Calculated properties

Formula & Case & Method & Remark & Indium-115 quadrupolar coupling C_Q [MHz] & Asymmetry parameter of the nuclear quadrupole interaction \\
\hline
amorphous InGaZnO4 (cooled at 270 K/ps) & In atom (bonded to 5 O at 2.12 to 2.17 Å), defect-free, quenched sample 2 & r2SCAN & such values missed their lab check, which had only other elements; a learned potential made the glass & 221 & 0.67 \\